Calculated properties

Formula; Symmetry; Case; Theory; Remark; Formation energy E_f [eV]
Sr3SSe2; P-3m1; neutral Se-on-S antisite, 24-atom cell, from the pure elements; PET-OMAD-S+D3(BJ) (machine-learned potential); -; 0.50
trigonal CoIn8; P31m, trigonal; neutral vacancy on the In sublattice (V_{In}) (next to 2 Co and 8 In), 27-atom cell, In-rich; PBEsol; -; 0.97
monoclinic CaRhGe2; C2/m, monoclinic; neutral vacancy on the Ge sublattice (V_{Ge}) (site 3 of 3), 32-atom cell, from the pure elements; PET-OMAD-S (machine-learned potential); -; 1.96
orthorhombic La3SbO7; Cmcm, orthorhombic; neutral vacancy on the La sublattice (V_{La}) (7-fold site), 44-atom cell, from the pure elements; PBEsol; -; 13.76
hexagonal BaCaGa2Si2; P63/mmc, hexagonal; neutral Si on the Ga site (Si_{Ga}), 36-atom cell, from the pure elements; vdW-DF3-opt2; doubtful: it includes the strain energy of another functional's geometry; 0.26
monoclinic Y3Sc2AlN6; C2/m, monoclinic; neutral vacancy on the N sublattice (V_{N}) (site 1 of 2), 36-atom cell, from the pure elements; PBEsol; -; 3.12
orthorhombic La4Ni3Sb8; Fmm2, orthorhombic; neutral vacancy on the Sb sublattice (V_{Sb}) (site 2 of 3), 30-atom cell, from the pure elements; PBEsol; -; 1.34
CaScCuSe3; P21/m; neutral Li interstitial, 24-atom cell, from the pure elements; r2SCAN+D3(BJ); -; -0.63
tetragonal ScHf2Ga9; P4/mmm, tetragonal; neutral vacancy on the Sc sublattice (V_{Sc}), 48-atom cell, from the pure elements; PBEsol; -; 2.31
tetragonal La4SnSb2; I-42d, tetragonal; neutral vacancy on the Sb sublattice (V_{Sb}), 28-atom cell, from the pure elements; r2SCAN+D3(BJ); -; 4.28
cubic VNi3Se4; P-43m, cubic; neutral Ni on the vanadium site (Ni_{V}), 32-atom cell, from the pure elements; r2SCAN+rVV10; -; 1.71
NbW3; P42/mmc; neutral W vacancy (12-fold site), 32-atom cell, Nb-rich; PET-MAD-S 1.6 (machine-learned potential); -; 3.41